Cl4 I2 Rb2 S1 (No. 139)
functional: GGA-PBEsol
formation enthalpy: -1.03 eV per atom

Cr1 Hf2 N3 (No. 71), under biaxial strain of -1.5% in the (001) plane
functional: HSE
volume per atom: 10.7 Å³/atom

Zr2ZnAl3 (R-3m)
functional: SCAN
remark: doubtful: it includes the strain energy of another functional's geometry
formation enthalpy: -0.60 eV per atom

La1 Mg2 O2 Sc3 Zr2 (No. 69)
functional: r²SCAN
formation enthalpy: -1.23 eV per atom